At the r2SCAN level, RuCo2Ni2Si10 (R3m) (+2.4% uniaxial strain along [0001], other dimensions held) shows an electronic DOS in a window of about ±0.4 eV centered on the Fermi energy of 0.250 states/eV per atom, an E_strained − E_unstrained of 7.136 meV/atom and a σ_uniaxial (tensile > 0) of 7.384 GPa.
According to HSE06, TaNb2SiC4 (P3m1) (P3m1 order with 30% unlike pairs) has an electronic DOS in a window of about ±0.4 eV centered on the Fermi energy of 0.334 states/eV per atom.
At the HSE06 level, monoclinic Pt₇NiGe₄ (C2/m) shows an electronic DOS in a window of about ±0.4 eV centered on the Fermi energy of 0.261 states/eV per atom.
At the HSE06 level, monoclinic CePd₂Al₃In₅ (Cm) (-1.5% biaxial strain in the (100) plane) shows an electronic DOS in a window of about ±0.4 eV centered on the Fermi energy of 0.215 states/eV per atom, a DOS spin polarization near EF of -0.28 % and a largest local spin magnetic moment μ_spin of 1.004 Bohr magnetons.
According to HISS, cubic LiGa₃ (Pm3̄m) has an electronic DOS in a window of about ±0.4 eV centered on the Fermi energy of 0.223 states/eV per atom.
According to GAM, orthorhombic AlIn (Fdd2) has an electronic DOS in a window of about ±0.4 eV centered on the Fermi energy of 0.449 states/eV per atom and an energy relative to the Pmma ordering of -0.421 meV/atom.
At the r2SCAN+rVV10 level, WTiMo2Te8 (Imm2) (+2.4% uniaxial strain along [010], other dimensions held) shows an electronic DOS in a window of about ±0.4 eV centered on the Fermi energy of 0.420 states/eV per atom, an E_strained − E_unstrained of 1.310 meV/atom and a σ_uniaxial (tensile > 0) of 0.783 GPa.
At the revTPSS level, ZrMnRh2 (P4/mmm) shows an electronic DOS in a window of about ±0.4 eV centered on the Fermi energy of 0.405 states/eV per atom and a largest local spin magnetic moment μ_spin of 3.867 Bohr magnetons.
According to LDA, ZrV2SnSe8 (P-3m1) (spins alternating (0001) planes) has an electronic DOS in a window of about ±0.4 eV centered on the Fermi energy of 0.530 states/eV per atom and a largest local spin magnetic moment μ_spin of 1.280 Bohr magnetons.
According to rev-vdW-DF2, tetragonal Ca₃Cu₂O₄Cl₂ (I4/mmm) (+2% biaxial strain in the (100) plane) has an electronic DOS in a window of about ±0.4 eV centered on the Fermi energy of 0.146 states/eV per atom.
At the r2SCAN level, monoclinic C₁₈H₈N₄Te₂ (C2/m) (at 1 GPa) shows an electronic DOS in a window of about ±0.4 eV centered on the Fermi energy of 0.124 states/eV per atom.
At the PBEsol level, orthorhombic Ba₄NiAgO₈ (Cmmm) shows an electronic DOS in a window of about ±0.4 eV centered on the Fermi energy of 0.750 states/eV per atom, a DOS spin polarization near EF of -19.30 % and a largest local spin magnetic moment μ_spin of 0.286 Bohr magnetons.
According to rev-vdW-DF2, trigonal Ge₈SiC₇ (P3m1) (+1.6% biaxial strain in the (0001) plane, other dimensions held) has an electronic DOS in a window of about ±0.4 eV centered on the Fermi energy of 0.248 states/eV per atom, an E_strained − E_unstrained of 5.123 meV/atom and a mean in-plane stress (negative in compression) of 3.701 GPa.
According to vdW-DF, monoclinic Pd₈AuGe₂ (C2/m) (+3% biaxial strain in the (001) plane) has an electronic DOS in a window of about ±0.4 eV centered on the Fermi energy of 0.455 states/eV per atom.
According to r2SCAN, monoclinic Fe₂Pt₃Co₇ (C2/m) has an electronic DOS in a window of about ±0.4 eV centered on the Fermi energy of 0.715 states/eV per atom, a DOS spin polarization near EF of -64.92 %, a Hill shear modulus of 72.65 GPa, a Young's modulus (Voigt–Reuss–Hill average) of 195.2 GPa, a largest local spin magnetic moment μ_spin of 3.192 Bohr magnetons and a polycrystalline Poisson's ratio ν (Hill average) of 0.344.
According to PBEsol, orthorhombic Ta₂NbC₃ (Cmmm) has an electronic DOS in a window of about ±0.4 eV centered on the Fermi energy of 0.316 states/eV per atom and an energy relative to the Cmcm ordering of 0.179 meV/atom.
According to r2SCAN, tetragonal VMnFeMg (P4/nmm) (remark: doubtful) has an electronic DOS in a window of about ±0.4 eV centered on the Fermi energy of 0.674 states/eV per atom, a DOS spin polarization near EF of -20.98 %, a largest local spin magnetic moment μ_spin of 3.658 Bohr magnetons and an energy relative to the F4̄3m ordering of -30.98 meV/atom.
At the LDA (VWN) level, ZrTa2Fe3 (P4/mmm) (no spin) shows an electronic DOS in a window of about ±0.4 eV centered on the Fermi energy of 1.093 states/eV per atom.
According to r2SCAN, Ba2Mg4CoPt (Amm2) (Amm2 order with 67% unlike pairs) has an electronic DOS in a window of about ±0.4 eV centered on the Fermi energy of 0.565 states/eV per atom, a DOS spin polarization near EF of -4.61 % and a largest local spin magnetic moment μ_spin of 1.796 Bohr magnetons.
At the r2SCAN level, tetragonal ZrTi₇Au₂Ag₂ (I4mm) (+1.5% biaxial strain in the (001) plane) shows an electronic DOS in a window of about ±0.4 eV centered on the Fermi energy of 0.665 states/eV per atom, an E_strained − E_unstrained of 2.108 meV/atom and a mean in-plane stress (negative in compression) of 1.471 GPa.
At the r2SCAN level, MgNi2Si2 (Cmcm) shows an electronic DOS in a window of about ±0.4 eV centered on the Fermi energy of 0.325 states/eV per atom.
At the r2SCAN+rVV10 level, orthorhombic ZrMo₃S₈ (Imm2) (+2% biaxial strain in the (010) plane) (remark: doubtful: the average over energy may be far from the value at the Fermi level itself, and can even change the other way) shows an electronic DOS in a window of about ±0.4 eV centered on the Fermi energy of 0.286 states/eV per atom.
At the r2SCAN+rVV10 level, trigonal W₂V₂STe₇ (P3m1) shows an electronic DOS in a window of about ±0.4 eV centered on the Fermi energy of 0.209 states/eV per atom, a DOS spin polarization near EF of -1.48 % and a largest local spin magnetic moment μ_spin of 1.177 Bohr magnetons.
According to PBEsol, L10 NiFe (P4/mmm) (+3% uniaxial strain along [100], other dimensions held) (remark: not the ground state) has an electronic DOS in a window of about ±0.4 eV centered on the Fermi energy of 1.290 states/eV per atom, a largest local spin magnetic moment μ_spin of 2.440 Bohr magnetons, an E_strained − E_unstrained of 9.573 meV/atom and a σ_uniaxial (tensile > 0) of 9.443 GPa. Measurements on unstrained Fe0.5Ni0.5 (alloy, Fm-3m) find an ordered moment of 2.6 μB (for Fe, neutron diffraction and magnetometry).
At the r2SCAN level, Hf2Zn3Si (Fmmm) shows an electronic DOS in a window of about ±0.4 eV centered on the Fermi energy of 0.296 states/eV per atom.
According to r2SCAN, tetragonal TaNbAu₈Ag₂ (P4/mmm) (+1.5% uniaxial strain along [001], other dimensions held) has an electronic DOS in a window of about ±0.4 eV centered on the Fermi energy of 0.448 states/eV per atom.
At the OFR2 level, monoclinic In₅Ga₃Bi₈ (C2/m) shows an electronic DOS in a window of about ±0.4 eV centered on the Fermi energy of 0.612 states/eV per atom.
According to PBEsol, orthorhombic MnPt₂ (Pnma) has an electronic DOS in a window of about ±0.4 eV centered on the Fermi energy of 0.705 states/eV per atom and a largest local spin magnetic moment μ_spin of 3.517 Bohr magnetons.
According to PBEsol, monoclinic Cd₄Pd₆SnPb (C2/m) has an electronic DOS in a window of about ±0.4 eV centered on the Fermi energy of 0.392 states/eV per atom.
According to HSE06, tetragonal Ta₂Ir₅RuSi₄ (I4/mmm) has an electronic DOS in a window of about ±0.4 eV centered on the Fermi energy of 0.253 states/eV per atom.
At the r2SCAN level, monoclinic Cu₂Sn₃GeTe₆ (C2/m) shows an electronic DOS in a window of about ±0.4 eV centered on the Fermi energy of 0.333 states/eV per atom.
According to GAM, triclinic Pd₂Cu₁₃ (P1̄) (+1.5% biaxial strain in the (001) plane) has an electronic DOS in a window of about ±0.4 eV centered on the Fermi energy of 0.308 states/eV per atom.